First-principles data

MS1 predicts that orthorhombic GaInZnPd4Sc (Immm) (remark: doubtful: it includes the strain energy of another functional's geometry) has a formation energy referenced to the Immm phases of ScPd4ZnGa2 and ScPd4ZnIn2 of 7.044 meV/atom.